Simulation summary

Q: What does r2SCAN+rVV10 with HSE06 band edges give for N vacancy in C9H7NO4Zn [C2/c] (in equilibrium with the phases into which the crystal would decompose)?
A: The formation energy with Fermi level in mid gap is 2.22 eV.